Computed values

VZn2Al (space group P4/mmm, #123) by PET-MAD-S 1.6 (machine-learned potential) (remark: without LO-TO splitting) → highest phonon wavenumber at q = 0 (without LO–TO splitting) 350 cm^-1
Zn4SSe2Te (space group P3m1, #156), (0001) in-plane biaxial strain of +2.4% by r²SCAN → average volume per atom 24.1 Å3/atom
Mg7Ta (space group Fm-3m, #225) by MACE-MPA-0 (machine-learned potential) → G_VRH 24.50 GPa, E_Hill 63.39 GPa, elastic stiffness c11 63.90 GPa, elastic stiffness c12 44.83 GPa, elastic stiffness c44 45.15 GPa, ν (Hill average) 0.294
Al7As2Sb5 (space group R3m, #160) by LDA → average volume per atom 26.6 Å3/atom
InNaO (space group P4/mmm, #123) by r²SCAN (remark: doubtful) → average electron speed at the Fermi level 6.702 10⁵ m/s
WMo3Se8 (space group Pm, #6) by rev-vdW-DF2 → density of states within about 0.4 eV of the Fermi energy 0.287 states/eV per atom
Sr2ZrGeO6 (space group Amm2, #38) by MACE-MPA-0 (machine-learned potential) (remark: doubtful: the cell is unstable against strain in DFT) → bulk elastic modulus 102 GPa
IrCoNi2Si4 (space group Pm, #6), (001) in-plane biaxial strain of +2.4% by WC → density of states within about 0.2 eV of the Fermi energy 0.348 states/eV per atom
Al8Te4Se3S (space group P3m1) by PBE+D3(BJ) → average volume per atom 27.0 Å3/atom
CuCo5S8 (space group F-43m, #216) by PET-OMat-S (machine-learned potential) → average volume per atom 14.8 Å3/atom
In4Ga2Se5S, ultrathin sheet by PBE → calculated band gap 1.78 eV
SrCaTi2O6 (space group P4mm, #99), at the lattice parameters of SrPbTi2O6 by PBEsol → average nearest-neighbor distance 2.032 Å, mean bond length between the Ca site and its 12 nearest neighbours 2.762 Å
LiHgSi12 (space group P6/mmm, #191) by r²SCAN → minimum optical phonon frequency ω_min at the Γ point (imaginary modes negative) -147.8 cm^-1
TiMo3Se8 (space group P-6m2, #187) by LDA → calculated band gap 0.00 eV
HfSnS2Se2 (space group P3m1, #156) by PBE+D3(BJ) → average volume per atom 23.5 Å3/atom
Hf3ZrN2 (space group Immm, #71) by SevenNet-l3i5 (machine-learned potential) → G_VRH 57.61 GPa, E_Hill 155.8 GPa, maximum zone-centre vibrational frequency of the computational cell 526.3 cm^-1, ΔE relative to the Amm2 configuration 2.413 meV per atom